Calculated properties

DFT-r2SCAN gives rhombohedral francium bismuth oxide FrBiO3 [R-3, #148] a minimum Bi–O interatomic distance of 2.13 Å and a minimum Fr–O interatomic distance of 2.90 Å.
r²SCAN+rVV10 shifted to the HSE06 gap predicts that monoclinic Ba2BrCClN2 [Cm, #8] has a refractive index n along [010] at λ = 589 nm of 1.74, a n(589 nm) at 23° from c of 1.74 and a n (λ = 589 nm, E at 16° to a) of 1.98.
DFT-r2SCAN gives TaNb6Sb [Amm2] a bare conduction-electron plasma energy Ep of 3.80 eV, an unscreened plasma energy (minimum over polarisation directions) of 3.14 eV, a first (lowest) plasmon energy of 20.86 eV, a −Re(ε)/Im(ε) at a wavelength of 633 nm of 0.19, a solar absorptance of an opaque sample of 37 % and a daylight transmission at 10 nm thickness of 21 %.
DFT-r2SCAN gives tetragonal intermetallic WPd7 [I4/mmm, #139] a mean Bader atomic volume of tungsten of 13.6 Å³ and a mean Bader atomic volume of palladium of 15.1 Å³.
DFT-r2SCAN predicts that tetragonal vanadium iron phosphide V5Fe4P4 [I4/m, #87] has a minimum Fe–P interatomic distance of 2.26 Å and a minimum V–P interatomic distance of 2.39 Å.
DFT-r2SCAN gives PaP2 [P4/nmm] a CIE 1976 lightness of 78, a CIELAB a* of -1, a b* coordinate in CIELAB colour space of -2 and a C*ab of 2.
r²SCAN+rVV10 predicts that orthorhombic S3SbV [Pnma, #62] has a V atomic magnetic moment μ(V) of 1.69 μ_B.
DFT-r2SCAN predicts that LaMoBO6 [P21/c] has a ΔEf of -2.83 eV atom⁻¹.
DFT-r2SCAN gives Ti2CoAg [P4/mmm] a CIE 1976 lightness of 74, a CIELAB a* of 4, a b* coordinate in CIELAB colour space of -1 and a C*ab of 4.
DFT-r2SCAN predicts that zeolite SSZ-24 (silicon dioxide) [P6/mcc, #192] has a mean Bader charge on silicon atoms of 3.37 e and a mean Bader charge on oxygen atoms of -1.69 e.
r²SCAN+rVV10 gives tetragonal Cl4FTa [I-4, #82] an elastic shear modulus of 6.6 GPa, a tensile modulus of 16.4 GPa, a Poisson's ratio of 0.25, a calculated density of 3.64 g/cm3, a bulk modulus of 11.0 GPa and a universal elastic anisotropy index of 0.27. Experiment gives Cl4FTa (I-4) a density of 3.57 g/cm³ (tetragonal, calculated from X-ray cell).
DFT-r2SCAN predicts that monoclinic intermetallic Sr8RhAu2 [C2/m, #12] has a g(EF) of 0.64 per eV per atom.